Calculated properties

compound, space group, method, result
BaSrLaNbO6, P222, r2SCAN, "mh* (∥ a) 5.5 m_e; c-axis hole mass mh,c 5.8 m_e; hole effective mass along the b axis 6.9 m_e"
Fr2AgBi, Cmcm, r2SCAN shifted to the HSE06 gap + SOC, refractive index along the a axis at 589 nm 2.81; refractive index n along [010] at λ = 589 nm 4.12; refractive index n in the crystallographic c direction at λ = 589 nm 3.48
Sr2GaSnP, P21/m, r2SCAN+rVV10, "ε″ (interband, 3 eV) 9.4; ε″ (interband, 5 eV) 7.3"
ordered Na1.5Li1.5VF6, R-3c, r2SCAN+U, mean Na Bader volume 8.2 Å3; mean Li Bader volume 2.9 Å3; mean V Bader volume 7.7 Å3; mean F Bader volume 15.4 Å3
Ca2AuZn7, P-4m2, r2SCAN, "ε″ (interband, 3 eV) 4.3; ε″ (interband, 5 eV) 5.2"
ZrTiNi2Cu2Al2, P-4m2, r2SCAN, computed band gap 0.00 eV
Sr2Rh2Cu3, C2/m, r2SCAN, stiffness matrix element C11 116 GPa; stiffness matrix element C12 31.8 GPa; stiffness matrix element C13 35.1 GPa; stiffness matrix element C22 159 GPa; stiffness matrix element C23 77.3 GPa; stiffness matrix element C33 130 GPa
DyCuSi, P63/mmc, r2SCAN, 5d orbital population per Dy atom (occupied states) 2.2; band center ε_5d − EF of occupied Dy states -2.82 eV; 3d orbital population per Cu atom (occupied states) 9.7; band center ε_3d − EF of occupied Cu states -3.65 eV; 3p orbital population per Si atom (occupied states) 3.4; band center ε_3p − EF of occupied Si states -2.67 eV
C26H36B10O8, P-1, r2SCAN + SOC, SOC-induced valence-band spin splitting 0.00 meV; coefficient α of the SOC-induced valence-band spin splitting 0.00 eV Å; magnitude of the conduction-band spin splitting 0.00 meV; spin-splitting strength α in the conduction band 0.00 eV Å
La2RhGa12, P4/nbm, r2SCAN, worst-axis resistivity scaling figure of merit ρ0 × λ 79.1 ×10⁻¹⁶ Ω m²
La5Ir2Pt, Cmcm, r2SCAN, computed band gap 0.00 eV
YRhGa, Pnma, r2SCAN, 400–700 nm absorption cross section per volume of a sphere in water in the small-particle limit 16 μm²/μm³; 700–1350 nm absorption cross section per volume of a sphere in water in the small-particle limit 5.9 μm²/μm³
LaMoO4, C2/c, r2SCAN+U, ΔHf -2.87 eV atom⁻¹
SrRhPt, Imma, r2SCAN, "ε″ (interband, 0.5 eV) 38; ε″ (interband, 0.75 eV) 55; ε″ (interband, 1 eV) 47; ε″ (interband, 1.25 eV) 38; ε″ (interband, 1.5 eV) 35; ε″ (interband, 2 eV) 18"
Ba3PdIn3Sn2, P-62m, r2SCAN, 5p orbital population per Ba atom (occupied states) 6.0; band center ε_5p − EF of occupied Ba states -13.59 eV; 4d orbital population per Pd atom (occupied states) 9.4; band center ε_4d − EF of occupied Pd states -2.58 eV; 5s orbital population per In atom (occupied states) 1.3; band center ε_5s − EF of occupied In states -5.16 eV
ordered Hf0.5Ti0.5Fe, P4/mmm, r2SCAN, bulk modulus B 191 GPa